{"compound": "a-InGaZnO4 with interstitial H", "system": "168-atom model no. 7", "method": "r2SCAN", "remark": "a learned potential made the glass; not checked against measurements; the RPA puts such levels lower in energy", "(+1/-1) transition level below the conduction band minimum (most stable site for each charge state, hydride only for charge -1) [eV]": -1.04}